Computed values

RhRuZr4 (P4/mmm, #123) / SCAN (remark: doubtful: it includes the strain energy of another functional's geometry) / energy of formation: -0.59 eV per atom
WZr3Ta4 (P4/mmm, #123) / r²SCAN / density: 12.58 g/cm³ / mean distance to the nearest neighbour: 2.903 Å / lattice constant a: 3.302 Å / lattice constant c: 14.31 Å / mean distance from the Zr site to its 8 nearest neighbours: 2.995 Å
NiV (P4/mmm, #123) / RPA@PBEsol (remark: doubtful: it includes the strain energy of another functional's geometry) / energy of formation: -0.16 eV per atom
Ir2Pd3RuSi3 (Amm2, #38) / GGA-PBEsol (remark: without LO-TO splitting) / top optical phonon: 406 cm⁻¹
LaCuSe2 (P63/mmc) / HSE06+BSE (remark: doubtful) / binding energy of the lowest direct exciton: 0.419 eV
Al6N3P2As (Pmm2), at 16 GPa / r²SCAN / lattice constant a: 3.027 Å / lattice constant b: 4.570 Å / lattice constant c: 9.767 Å / density: 4.189 g/cm³ / mean distance to the nearest neighbour: 2.093 Å / shortest distance from Al to its first shell of neighbours: 1.943 Å
IrRu2O6 (P-3m1, #164), (0001) biaxial strain, ε = -0.8% / r²SCAN / lattice constant a: 3.418 Å / lattice constant c: 8.342 Å / density: 9.649 g/cm³ / mean distance to the nearest neighbour: 2.078 Å / shortest distance from Ru to its first shell of neighbours: 2.079 Å / longest distance from Ru to its first shell of neighbours: 2.108 Å
CClN (Pmmn, #59), P = 1.5 GPa / PBEsol+D3(BJ) / calculated smallest direct gap: 5.293 eV
SnFeMnV (F-43m, #216) / DFT-LDA / density of states within about 0.2 eV of the Fermi level: 0.269 states/eV per atom / mean Fermi velocity: 2.330 10⁵ m/s
Al3Sc9N2 (P-3m1, #164), P = 4 GPa / revTPSS / calculated band gap: 0.00 eV
Cu2NiSn (R3m), at 7.5 GPa / HSE / density of states within about 0.2 eV of the Fermi level: 0.305 states/eV per atom
ZnAuCa (Pnma, #62) / HSE / calculated band gap: 0.00 eV
SnAuCo2 (P4/mmm, #123) / GGA-PBEsol / energy of formation: 0.09 eV per atom
InAgTe2 (P3m1, #156), (0001) biaxial strain, ε = -0.8% / GGA-PBEsol / density of states within about 0.2 eV of the Fermi level: 0.186 states/eV per atom / mean Fermi velocity: 2.859 10⁵ m/s / energy relative to the unstrained cell: 1.044 meV/atom / mean in-plane stress, positive in tension: -0.629 GPa
fcc Ar (Fm-3m), +1.6% biaxial strain in the (111) plane / DFT-LDA / hole mass (harmonic mean over directions): 1.886 m_e / energy relative to the unstrained cell: 0.654 meV/atom / mean in-plane stress, positive in tension: 0.206 GPa
C6H6BrN (P21/m, #11), P = 1.5 GPa / r2SCAN+D3(BJ) (remark: doubtful) / hole mass (harmonic mean over directions): 3.689 m_e
Cs4Sn2Cl4IBr3 (Amm2) / DD-RSH-CAM (remark: doubtful) / refractive index at 193 nm: 1.858 / extinction coefficient at 193 nm: 0.676
CoNi4Pt5 (P4/mmm, #123) / GGA-PBEsol / volume: 12.8 Å³ per atom
Bi2SnMg (Pmmn, #59) / HSE (remark: doubtful: it includes the strain energy of another functional's geometry) / energy of formation: -0.01 eV per atom
Cd3BeMg2Te6 (P3m1, #156), (0001) biaxial strain, ε = -0.5% / PET-MAD-S 1.6 (machine-learned potential) / volume: 32.4 Å³ per atom
GaIn2Sc2N5 (R-3m, #166) / PBEsol0 (remark: without LO-TO splitting) / top optical phonon: 681 cm⁻¹
CdMgSn2Pb2Se6 (C2, #5) / PET-OMAD-S (machine-learned potential) / energy of formation: -0.59 eV per atom
Sb4Te3 (R-3m), +1.2% uniaxial strain along [0001] / rev-vdW-DF2 / energy relative to the unstrained cell: 0.430 meV/atom / uniaxial stress, positive in tension: 0.363 GPa
ZnAl2Fe9 (P-3m1, #164) / GGA-PBEsol / elastic constant C13: 76.76 GPa / elastic constant C33: 356.2 GPa / elastic constant C44: 52.89 GPa / largest spin moment on one atom: 2.321 μB / Poisson's ratio (Hill average): 0.355 / longitudinal speed of sound in a polycrystal: 5.721 km/s